When a (001)-oriented surface of V$_{8}$AlGe$_{2}$ (vanadium aluminum germanide) (space group C2/m, no. 12) (11.2 Å thick film) is calculated with r2SCAN+D3(BJ)-ATM (remark: doubtful: the cells may be in different spin or electronic states, so their differences needn't come from the stated change), the WF is 3.56 eV.
When a (001)-oriented surface of SrMg$_{2}$Rh intermetallic (space group Cmcm, no. 63) (16.0 Å thick film) is calculated with DFT (PBEsol), the WF is 3.32 eV.
When a (110)-oriented surface of RuPt intermetallic (space group P4/mmm, no. 123) (9.5 Å thick film) is calculated with vdW-DF3-opt1, the WF is 5.53 eV.
We ran DFT (PBEsol) on the (100) surface of Co2PtNi4 (space group Imm2) (3.8 Å film) and found that its WF is 4.70 eV.